DFT results

* InGaZnO4 (IGZO) in P2/m, #10, Ir_Ga defect, Ga and Zn ordered in rows, charge +3, spin 1/2, about Cs symmetry, nucleus: Ir with 5 O at 1.79 to 2.04 Å, part of the defect and with the most spin: DD-PBE0 on HSE06 geometries Voronoi spin population of the atom 0.510 electrons